Simulation summary

r2SCAN+U+rVV10 gives MoCl3 (P-31c) an elastic shear modulus of 11 GPa and a Young modulus of 28 GPa.
r2SCAN meta-GGA predicts that InTi7N8 (Fm-3m) has an elastic shear modulus of 168 GPa and a Young modulus of 419 GPa.
r2SCAN+rVV10 predicts that BaIr2In9 (P6/mmm) has an elastic shear modulus of 37 GPa and a Young modulus of 95 GPa.
r2SCAN meta-GGA gives Zr5N2 (C2/c) an elastic shear modulus of 74 GPa and a Young modulus of 192 GPa.
r2SCAN meta-GGA gives Ca3SnTe4 (P4/mmm) an elastic shear modulus of 26 GPa and a Young modulus of 64 GPa.
r2SCAN meta-GGA gives Sr3Ir2Sn2 (Pbcm) an elastic shear modulus of 30 GPa and a Young modulus of 78 GPa.
r2SCAN+rVV10 gives ordered Hg0.5Cd0.5Te (R3m) an elastic shear modulus of 13 GPa and a Young modulus of 36 GPa.
r2SCAN+rVV10 predicts that SrZrTe3 (Pnma) has an elastic shear modulus of 21 GPa and a Young modulus of 53 GPa.
r2SCAN+rVV10 predicts that ordered Ag2CdSiTe1.75Se2S0.25 (P1) has an elastic shear modulus of 14 GPa and a Young modulus of 37 GPa.
r2SCAN meta-GGA predicts that skutterudite NiSb3 has an elastic shear modulus of 39 GPa and a Young modulus of 101 GPa.
r2SCAN meta-GGA predicts that NaGdCoWO6 (P21) has an elastic shear modulus of 63 GPa and a Young modulus of 165 GPa.
r2SCAN+rVV10 gives GaSiO3 (P1) an elastic shear modulus of 24 GPa and a Young modulus of 57 GPa.
r2SCAN meta-GGA predicts that La3Cu4 (Cmcm) has an elastic shear modulus of 12 GPa and a Young modulus of 35 GPa.
r2SCAN meta-GGA gives LiBeN (P21/c) an elastic shear modulus of 71 GPa and a Young modulus of 171 GPa.
r2SCAN meta-GGA gives La5Ir2 (C2/c) an elastic shear modulus of 13 GPa and a Young modulus of 37 GPa.
r2SCAN meta-GGA gives LiBaN (P42/mmc) an elastic shear modulus of 18 GPa and a Young modulus of 48 GPa.